Calculated properties

Calculations on Co on Al's site in wurtzite AlN [P63mc] (charge -2, spin 1, about C1 symmetry, nucleus: Al with 4 N at 1.81 to 1.94 Å, 3.01 Å from the atom with the most spin) with DD-PBE0 on HSE06 geometries yield a ²⁷Al quadrupolar coupling constant of -8.13 MHz and a Voronoi spin population of the atom of -0.004 electrons.